Simulation summary

## Lu1 O3 Y1 (P3m1)
DFT-PBE results
enthalpy of formation: -3.46 eV/atom

## HgZn3Se4 (P3m1)
DFT-PBEsol results
enthalpy of formation: -0.52 eV/atom

## BST50 (Fm-3m)
DFT-PBE results
remark: doubtful: it includes the strain energy of another functional's geometry
enthalpy of formation: -3.10 eV/atom

## Mn8 O17 Rb3 (Cm)
PBE+U results
enthalpy of formation: -1.82 eV/atom